Simulation summary

We ran DFT (r2SCAN) on MnMg6N5 (P6_3/mcm) and found that its band gap pressure coefficient is -23.9 meV/GPa, its calculated volume deformation potential of the band gap aV is 2.63 eV, its volume dependence of the magnetic moment, ∂ln m/∂ln V is 0.29 and its bulk modulus (K) is 110 GPa.
When AlInCu2Rh2Ti2 (P-4m2) is calculated with DFT (r2SCAN), the number of electrons in occupied 5s states per In atom is 1.2, the barycentre of the filled part of the In 5s band referenced to the Fermi energy is -6.69 eV, the number of electrons in occupied 5p states per In atom is 2.7, the barycentre of the filled part of the In 5p band referenced to the Fermi energy is -3.24 eV, the number of electrons in occupied 3p states per Al atom is 2.6 and the barycentre of the filled part of the Al 3p band referenced to the Fermi energy is -3.42 eV.